Calculated properties

* Cl at the (10-12)[1-210] symmetric tilt grain boundary of hcp Ru, 0.69 nm² per solute atom: RPBE (remark: the same calculation in r2SCAN missed its lab check) segregation energy from a substitutional site in bulk Ru (negative if bound) (most stable site) -0.91 eV